Computed values

Calculations on the Mössbauer signal from 121Sb nuclei in Sr5GeSb2 (Pnma, #62) with r2SCAN+rVV10 yield an isomer shift against InSb (Sb) of 1.39 mm/s, a quadrupole coupling (Sb) of -2.05 mm/s, a field gradient Vzz (Sb) of 4.68 ×10²¹ V/m² and a field gradient's asymmetry (Sb) of 0.94.
With r2SCAN, we obtain for PdPtAg intermetallic (P3m1, #156) a reflectance (450 nm) of 58 %, a reflectance (550 nm) of 65 %, a reflectance (633 nm) of 69 % and a reflectance (650 nm) of 70 %.
With r2SCAN+rVV10, we obtain for La5Sb4S (Immm, #71) an elastic constant (C44) of 21.7 GPa, an elastic constant (C55) of 64.6 GPa and an elastic constant (C66) of 22.9 GPa.
Calculations on C16H38I2N4O2 (P-1, #2) with r2SCAN+rVV10 yield an electrons per atom (filled shells, C 2p) of 2.9, a band centre from the valence band top (filled shells, C 2p) of -5.21 eV, an electrons per atom (filled shells, H 1s) of 0.6, a band centre from the valence band top (filled shells, H 1s) of -5.51 eV, an electrons per atom (filled shells, O 2p) of 5.0 and a band centre from the valence band top (filled shells, O 2p) of -4.06 eV.
With r2SCAN, we obtain for CaIn6Sn (P4/mmm) a mean Bader basin volume (Ca) of 15.1 Å³, a mean Bader basin volume (In) of 28.2 Å³ and a mean Bader basin volume (Sn) of 27.7 Å³.
Calculations on the cesium antimonide Cs2Sb (Pnma, #62) with r2SCAN+rVV10 shifted to the HSE06 gap yield a refractive index at long wavelengths of 2.61, an electronic permittivity of 6.82, a refractive index at 589 nm of 3.01, a birefringence at long wavelengths of 0.260, a birefringence at 589 nm of 0.327 and an onset of direct absorption at 1 per μm of 1.10 eV.
Calculations on MnNiPtIn (F-43m) with r2SCAN yield a states at the Fermi level of 0.62 per eV per atom.
Calculations on Zr3Mn2Fe intermetallic (P4/mmm, #123) with r2SCAN yield a states at the Fermi level per eV per atom of its element (Zr 4d) of 0.79, a states at the Fermi level per eV per atom of its element (Mn 3d) of 0.80 and a states at the Fermi level per eV per atom of its element (Fe 3d) of 0.62.
With r2SCAN+rVV10, we obtain for the mercury iodide Hg4I (C2/m, #12) a formation energy of -0.10 eV/atom.
Calculations on the lanthanum nickel silicide LaNiSi3 (I4mm, #107) with r2SCAN yield a nearest neighbours (Ni–Si) of 2.33 Å and a nearest neighbours (La–Si) of 3.12 Å.
With r2SCAN, we obtain for Cu2SeS (I-42d) a states at the Fermi level per eV per atom of its element (Cu 3d) of 0.59, a states at the Fermi level per eV per atom of its element (Se 4p) of 1.12 and a states at the Fermi level per eV per atom of its element (S 3p) of 0.83.
With r2SCAN, we obtain for the sodium cerium neptunium sulfide Na2CeNpS4 (P2/m, #10) a sizes of spin moments (with spin-orbit coupling, Ce) of 0.98 μB and a sizes of spin moments (with spin-orbit coupling, Np) of 3.48 μB.
Calculations on Ti3Fe4Ga intermetallic (P4/mmm, #123) with r2SCAN yield a nearest neighbours (Fe–Ga) of 2.53 Å and a nearest neighbours (Ti–Fe) of 2.62 Å.
Calculations on YMgAl intermetallic (P63/mmc, #194) with r2SCAN yield an interband ε2 (0.5 eV) of 29, an interband ε2 (0.75 eV) of 21, an interband ε2 (1 eV) of 20, an interband ε2 (1.25 eV) of 24, an interband ε2 (1.5 eV) of 29 and an interband ε2 (2 eV) of 27.
With r2SCAN, we obtain for Sc2Pd2Bi intermetallic (P4/mbm, #127) a states at Fermi level with spin-orbit coupling of 0.58 per eV per atom.
With r2SCAN, we obtain for Sc6C2O2N (C2/m, #12) a formation energy of -1.97 eV/atom.
Calculations on the strontium copper gold germanide SrCuAuGe2 (I-4m2, #119) with r2SCAN yield an electrons per atom (filled shells, Cu 3d) of 9.8, a band centre from the Fermi level (filled shells, Cu 3d) of -2.98 eV, an electrons per atom (filled shells, Au 5d) of 9.6, a band centre from the Fermi level (filled shells, Au 5d) of -5.22 eV, an electrons per atom (filled shells, Ge 4s) of 1.6 and a band centre from the Fermi level (filled shells, Ge 4s) of -8.73 eV.
Calculations on the lithium cerium manganese chloride Li2CeMnCl8 (P2/m, #10) with HSE06 yield a calculated band gap of 1.52 eV.
Calculations on the silver copper indium selenide Ag2CuInSe4 (I-42m, #121) with r2SCAN yield a colour CIELAB (L*) of 60, a colour CIELAB (a*) of -1, a colour CIELAB (b*) of -4 and a colour CIELAB (C*) of 4.
Calculations on the sodium barium chromium fluoride NaBaCrF6 (P312, #149) with r2SCAN+U yield a nearest neighbours (Cr–F) of 1.92 Å, a nearest neighbours (Na–F) of 2.25 Å and a nearest neighbours (Ba–F) of 2.61 Å.
With r2SCAN+U, we obtain for the thallium vanadium fluoride Tl2VF6 (Immm, #71) a nearest neighbours (V–F) of 1.84 Å and a nearest neighbours (Tl–F) of 2.99 Å.
Calculations on Zr2Pd2Zn3 (C2/m) with r2SCAN yield a field gradient Vzz (Zr) of -2.43 ×10²¹ V/m², a field gradient's asymmetry (Zr) of 0.07, a quadrupole coupling size (Zr) of 10.4 MHz, a highest NQR line (Zr) of 3.10 MHz, a field gradient Vzz (Pd) of 5.25 ×10²¹ V/m² and a field gradient's asymmetry (Pd) of 0.91.
Calculations on Ba2SrPd4Bi3 intermetallic (P-4m2, #115) with r2SCAN+rVV10 yield a unscreened plasma energy of free electrons of 2.81 eV, a least unscreened plasma energy over polarisations of 2.02 eV, a lowest plasmon of 11.03 eV, a sunlight absorbed by an opaque piece of 53 %, a daylight through a 10 nm film of 38 % and a width of hyperbolic range of 0.00 eV.
With r2SCAN+rVV10, we obtain for the sodium gold antimonide Na2AuSb2 (C2/m, #12) a mean interband ε2 from 800 to 2500 nm of 10.